With RPBE//r2SCAN+rVV10, we obtain for the reaction Hf(PEt3)2* + 4 Cl* → Hf vacancy + HfCl4(PEt3)2(g) at a top Hf atom (originally bonded to 4 O and 3 Cl) on chlorinated monoclinic HfO2(-111) surface at a Cl coverage of 9.2 nm⁻² (surface unit cell of 1.31 nm²) (remark: not checked against measurements; crowded by its periodic images; includes the strain of a crowded layer; may include a rearrangement of the surface) a desorption energy of the etch product of -0.70 eV.
Calculations on the reaction Sc(CH3)* + 2 F* → Sc vacancy + ScF2(CH3)(g) at a top Sc atom (originally bonded to 5 F) on fivefold site on the (100) surface of ScF3 (surface unit cell of 1.62 nm²) with rev-vdW-DF2//r2SCAN+rVV10 (remark: not checked against measurements; a state may be metastable; the vacancy's form may be peculiar to r2SCAN+rVV10) yield a desorption energy of the etch product of 4.72 eV.
With ωB97M-V//r2SCAN+rVV10, we obtain for the reaction Sn(HCOO)* + 3 F* → Sn vacancy + SnF3(HCOO)(g) at a top Sn atom (originally bonded to 5 O and 1 F) on fluorinated rutile SnO2(110) slab with 9.3 surface F per nm² (surface unit cell of 1.29 nm²) (remark: not checked against measurements; a state may be metastable; sensitive to the slab's thickness) a desorption energy of the etch product of 5.73 eV.
With rev-vdW-DF2//r2SCAN+rVV10, we obtain for the reaction ZrCl4* → Zr vacancy + ZrCl4(g) at a top Zr atom (originally bonded to already come out onto the surface, 6.4 Å from its site, and has 6 F) on m-ZrO2(-111) fluorinated to 18.0 F per nm² (reconstructed surface, 1.33 nm² cell) (remark: not checked against measurements; a state may be metastable; the surface has many rebuilt forms, and lower ones may exist; the surface is metastable, as it has a lower form) a desorption energy of the etch product of 1.60 eV.
Calculations on the reaction AlCl3* → Al vacancy + AlCl3(g) at a top Al atom (originally bonded to 5 F) on (11-20)-oriented α-AlF3 (surface unit cell of 1.39 nm²) with HSE06-D3(BJ)//r2SCAN+rVV10 (remark: not checked against measurements; a state may be metastable) yield a desorption energy of the etch product of 2.62 eV.
With ωB97M-V//r2SCAN+rVV10, we obtain for the reaction YCl3* → Y vacancy + YCl3(g) at a top Y atom (originally bonded to 8 F) on (010) YF3 surface (surface unit cell of 1.66 nm²) (remark: not checked against measurements) a desorption energy of the etch product of 6.52 eV.
Calculations on the reaction Al(CH3)2* + F* → Al vacancy + AlF(CH3)2(g) at a top Al atom (originally bonded to 3 O and 3 F) on fluorinated α-Al2O3(0001), with 15.3 F per nm² (1.37 nm² cell) with HSE06-D3(BJ)//r2SCAN+rVV10 (remark: not checked against measurements) yield a desorption energy of the etch product of 2.29 eV.
Calculations on the reaction Zr(NH2)3* + F* → Zr vacancy + ZrF(NH2)3(g) at a top Zr atom (originally bonded to 6 F) on β-ZrF4 (100) facet (surface unit cell of 1.54 nm²) with HSE06-D3(BJ)//r2SCAN+rVV10 (remark: not checked against measurements; a state may be metastable) yield a desorption energy of the etch product of 4.19 eV.
Calculations on the reaction Ni(Me2amd)* + Cl* → Ni vacancy + NiCl(Me2amd)(g) (Me2amd = N,N'-dimethylacetamidinate) at a top Ni atom (originally bonded to 5 Cl) on (10-14) NiCl2 surface (surface unit cell of 1.44 nm²) with rev-vdW-DF2//r2SCAN+rVV10 (remark: not checked against measurements; its electronic state is in doubt) yield a desorption energy of the etch product of 2.85 eV.
Calculations on the reaction ZnCl2(CO)2* + 2 H* (on O) → Zn vacancy holding 2 H + ZnCl2(CO)2(g) at a top Zn atom (originally bonded to 3 O) on bare wurtzite ZnO(10-10) (1.34 nm² cell) with ωB97M-V//r2SCAN+rVV10 (remark: not checked against measurements; a state may be metastable) yield a desorption energy of the etch product of 3.09 eV.
Calculations on the reaction Zr(CH3)4* → Zr vacancy + Zr(CH3)4(g) at a top Zr atom (originally bonded to 6 F) on β-ZrF4(100) (1.54 nm² cell) with RPBE//r2SCAN+rVV10 (remark: not checked against measurements) yield a desorption energy of the etch product of -1.10 eV.
With RPBE//r2SCAN+rVV10, we obtain for the reaction La(OiPr)2* + F* → La vacancy + LaF(OiPr)2(g) at a top La atom (originally bonded to 9 F) on (0001) LaF3 surface (surface unit cell of 1.33 nm²) (remark: not checked against measurements) a desorption energy of the etch product of 2.30 eV.